Simulation summary

monolayer TiNBr stacked on monolayer InSe | HSE06 with r2SCAN's spin-orbit shift | theoretical lower sheet's gap 2.39 eV | theoretical upper sheet's gap 1.60 eV
monolayer PtTe2 stacked on monolayer MoSeTe | HSE06 with r2SCAN's spin-orbit shift | theoretical lower sheet's gap 1.59 eV | theoretical upper sheet's gap 0.646 eV